DFT results

Q: What does r²SCAN+rVV10 give for a 5-layer stack of WS2 in AbA CaC BcB CbC BaB stacking (bottom-up stacking notation, uppercase anions)?
A: The in-plane lattice constant held at the single-layer value is 3.173 Å.